crystal  symmetry  case  theory  remark  result
Nb2CSb  R-3m  (11-20) surface, 9.8 Å film  DFT (r2SCAN)  -  average distance from each atom to its closest neighbor 2.355 Å; height difference between the highest and lowest nuclei in the film 8.758 Å; shortest interatomic distance 2.109 Å
palladium tetrafluoride(100) surface  Fdd2  t_film = 13.8 Å  HISS  doubtful: the k-points may have missed a band edge, or a crossing of bands  calculated band gap 2.5 eV
Al6C3N2  R-3m  Bi substituting for Al (next to 3 C), 1 in 18  PBE0  doubtful: the k-mesh, or the interpolation on it, may be too coarse  total spin moment per cell 0.000 μ_B
Sb2Ge2O7  C2/m  -  DFT (r2SCAN)  -  formation energy -1.6 eV/atom
MgS  P42/mnm  (001) surface, 10.2 Å film  HSE12  -  calculated band gap 4.5 eV
Co6Cu  C2/m  Ga-on-Co substitution (next to 10 Co and 2 Cu), sublattice concentration 1/30  DFT-PBEsol  -  near-Fermi-level density of states (DOS, window half-width ≈ 0.4 eV) 1.060 states/eV per atom; spin polarization near the Fermi level -60.97 %; total spin moment per cell 45.15 μ_B; largest on-site spin moment 1.635 μ_B
melilite-type Sr2MnSi2O7  -  neutral Sr-on-Mn antisite defect, supercell size: 48 atoms  PBEsol+DMFT  -  maximum dynamically screened moment of a d shell in the paramagnetic state 4.833 μ_B; largest instantaneous d-shell magnetic moment 4.849 μ_B
PbSi2Ge2O9  Ama2  -  DFT-PBEsol  doubtful: the cell and its end members may not have kept one structure  mixing enthalpy with respect to P-6c2 PbSi4O9 and P-6c2 PbGe4O9 18.73 meV atom⁻¹
ordered In0.5Ga0.5Te(101) surface  I4/mcm  t_film = 5.2 Å  MGGAC  -  valence band maximum below the vacuum level 5.0 eV
Hg2Zn4S3Se3  P3m1  Bi-on-Hg substitution (site 2 of 2), sublattice concentration 1/8  DFT-PBEsol  -  calculated largest eigenvalue gap in the neighborhood of the Fermi level 0.517 eV; calculated gap between the highest occupied and lowest unoccupied levels 0.000 eV
Sc4ZnC2Bi  P-6m2  Hf substituting for Sc (site 2 of 2), 1 in 16  PET-MAD-S 1.6 (machine-learned potential)  -  energy of substitution -0.4 eV
NiGaO3  R-3  (001) surface, 8.8 Å film  hybrid DFT (HSE06)  -  largest on-site spin moment 1.712 μ_B
ReSTe  P-1  -  rVV10  -  hole conductivity effective mass (directional harmonic mean) 0.694 m0; G_VRH 29.55 GPa; isotropic Young's modulus in the Voigt–Reuss–Hill (VRH) scheme 74.29 GPa; Poisson's ratio (Hill) 0.257
La2IrIn8  P4/mmm  neutral In self-interstitial, 33-atom cell, chemical potentials of the pure elements  hybrid DFT (HSE06)  doubtful: it includes the strain energy of another functional's geometry  formation energy E_f 1.0 eV
HfSb2  Pnnm  (010) surface, 18.7 Å film  hybrid DFT (HSE06)  -  near-Fermi-level density of states (DOS, window half-width ≈ 0.2 eV) 0.397 states/eV per atom
AgZnBi  C2/m  -  r2SCAN+SOC  -  near-Fermi-level density of states (DOS, window half-width ≈ 0.4 eV) 0.275 states/eV per atom
Yb2GdIn3  P-3m1  -  DFT-PBEsol  doubtful: the cell and its end members may not have kept one structure  mixing enthalpy with respect to Pm-3m YbIn and Pm-3m GdIn 4.041 meV atom⁻¹
Cs2RhBr5  P4/mmm  -  PET-OMat-S (machine-learned potential)  -  atomic volume 40 Å³/atom
In3PAs2(100) surface  Imm2  t_film = 4.3 Å  DFT-PBEsol  -  E_vac − E_CBM 3.6 eV
ordered Ta2W2.5Mo0.5  P4/mmm  Ti-on-Ta substitution (site 1 of 2), sublattice concentration 1/16  DFT (r2SCAN)  -  lattice parameter a 3.208 Å; unit-cell edge length c 16.06 Å; ⟨d⟩ from the doped site to its 8 NNs 2.782 Å; relative change in volume per atom -0.246 %
iridium oxide  P42/mnm  -  OFR2  -  near-Fermi-level density of states (DOS, window half-width ≈ 0.4 eV) 0.475 states/eV per atom
Fe3B4(010) surface  Immm  t_film = 7.4 Å  hybrid DFT (HSE06)  -  magnetic moment per atom 0.8 μ_B/atom
Cs2PtSSe  Imm2  Rb-on-Cs substitution, x_Rb = 25%  hybrid DFT (HSE06)  -  calculated largest eigenvalue gap in the neighborhood of the Fermi level 2.158 eV; calculated gap between the highest occupied and lowest unoccupied levels 2.158 eV
Ni4Ga3Ge  R3  -  DFT (r2SCAN)  -  lattice parameter a 6.558 Å; unit-cell edge length c 7.911 Å
V2Mn3Al  P4/mmm  -  DFT-PBEsol  -  formation energy -0.3 eV/atom
Co2Al3(10-11) surface  R-3m  t_film = 4.7 Å  MACE-MPA-0 (machine-learned potential)  -  surface energy γ 1.7 J/m^2
Ge8Sn4SeSTe10  Cm  -  DFT (r2SCAN)  doubtful  CBM effective mass 0.23 m0
LaYS2  R-3m  neutral La vacancy, 28-atom cell, from the pure elements  DFT-PBEsol  -  formation energy E_f 2.2 eV
Ba4SbBr5  C2/m  -  DFT-PBEsol  -  CBM effective mass 0.70 m0
ordered KI0.5Br1.5  C2/m  -  WC  -  CBM effective mass 0.87 m0
Ti4RuAg  P4/mmm  -  DFT (r2SCAN)  -  near-Fermi-level density of states (DOS, window half-width ≈ 0.2 eV) 0.522 states/eV per atom
ScZrIrAg(110) surface  F-43m  t_film = 9.3 Å  DFT (r2SCAN)  -  average distance from each atom to its closest neighbor 2.748 Å; height difference between the highest and lowest nuclei in the film 7.196 Å; shortest interatomic distance 2.589 Å